First-principles data

1. InAlB2P4 (P3m1, No. 156), -4.5% biaxial strain in the (0001) plane, other dimensions held: SCAN+rVV10 electronic DOS in a window of about ±0.2 eV centered on the Fermi energy 0.196 states/eV per atom, strain energy Es 53.52 meV/atom, avg. in-plane stress (+ = tension) -11.96 GPa
2. Ag2HgSiSe2Te2 (Fmm2, No. 42): r2SCAN meta-GGA atomic volume 28.8 A^3/atom
3. Ga3AlN2As2 (P3m1, No. 156): r2SCAN meta-GGA (remark: doubtful: the result may have an error that comes from the set-up or the analysis) mean first-shell distance at the Ga site 2.182 Å
4. HfTi3Bi2P2 (P3m1): r2SCAN meta-GGA a 3.719 Å, c-axis lattice parameter 12.97 Å, calculated density 8.574 g/cm^3, average nearest-neighbor distance ⟨dNN⟩ 2.583 Å